Simulation summary

[GGA-PBE] H2PbNi2As2O10 (C2/m, monoclinic) (remark: not the ground state): calculated electronic band gap = 0.46 eV
[r2SCAN+rVV10] KLaZr2O6 (I-42m): CBM effective mass = 4.17 m_e
[GGA-PBE] HfWSiGe (Pmmm): lowest optical-branch frequency at the BZ center (negative for an imaginary mode) = -87.48 1/cm
[GGA-PBE] NiCr2Se4 (Fd-3m, cubic), [001] axis strained uniaxially by -1.5% (remark: doubtful): mean atomic volume = 19.4 Å³ per atom